Computed values

| formula | space group | case | functional | mean distance to the nearest neighbour [Å] | mean distance from the Ga site to its first shell of neighbours [Å] |
|---|---|---|---|---|---|
| tetragonal MnCo2Ga3 | P4/mmm | lattice parameters set to MnCo2Al3 values | PBEsol | 2.460 | 2.608 |